## YF3(010), top Y atom (originally bonded to 8 F) carrying 2 NMe2 (the surface has 2 F fewer), 1.66 nm² cell
r2SCAN+rVV10 results
remark: a state may be metastable
Bader charge of the Y atom: 2.32 e
total Bader charge of the ligands: -1.31 e
outward displacement of the Y atom: 0.09 Å
length of the Y atom's shortest bond to the surface: 2.27 Å
number of the Y atom's remaining bonds to the surface: 6

## Ta (Im-3m, #229), substitutional Al atom (AlTa)
PBEsol + defect scattering theory results
residual resistivity in the dilute limit: 5.17 μΩ cm per at.%